Simulation summary

formula & symmetry & method & remark & magnetic moment [μB per atom] \\
\hline
rhombohedral potassium hexachloromanganate(II) & No. 167 & r2SCAN meta-GGA & the magnetic order is undecided & 0.00 \\
AgMg2GaTe4 & I-4 & r2SCAN meta-GGA & - & 0.00 \\